Computed values

| Compound | Case | Functional | Remark | Arrhenius activation energy for reaction from the adsorbed state (250 °C) [eV] | log10 of the prefactor of the reaction from the adsorbed state in s⁻¹ at 250 °C | lg(k/s⁻¹) for the reaction starting from the adsorbed state, 250 °C | lg(k<sub>rev</sub>/s⁻¹), T = 250 °C | log10 of forward reaction events per site per second at 250 °C, disregarding the reverse reaction |
|---|---|---|---|---|---|---|---|---|
| bare (100) face of TiN | reaction Ru(tmm)(CO)3 → Ru(tmm)(CO)2* + CO* (Ru(tmm)(CO)3 = tricarbonyl(trimethylenemethane)ruthenium) at a full inhibitor layer of butylsilane (bound by SiH3(nBu) → SiC4H11* + ½ H2; 5.6 per nm²), less one molecule per cell,, 1.78 nm² cell, gas at 10 Pa | transition-state theory on r2SCAN+rVV10 | not checked against measurements; an unconfirmed saddle; with estimated vibrations | 1.87 | 11.3 | -6.7 | 9.3 | -16.2 |